Formula & Symmetry & Method & Remark & Result \\
\hline
Ba2BiTaO6 & P4/mmm & CHGNet 0.3.0 (machine-learned potential) & - & volume per atom 16.4 Å³/atom \\
MnIrAl2 & P4/mmm & SevenNet-0 (machine-learned potential) & - & Hill shear modulus 63.82 GPa; Young's modulus E in the Hill approximation 171.1 GPa; stiffness matrix element C11 278.4 GPa; stiffness matrix element C12 115.6 GPa; stiffness matrix element C13 145.7 GPa; stiffness matrix element C33 236.4 GPa \\
NiAs-type RhBi & P63/mmc & PBE & - & average DOS within approximately ±0.2 eV of the Fermi level 0.656 states/eV per atom; average Fermi velocity 5.978 10⁵ m/s \\
KLiSb2F12 & R-3m & PBE+D3(BJ) & doubtful: it includes the strain energy of another functional's geometry & E_form -2.40 eV atom⁻¹ \\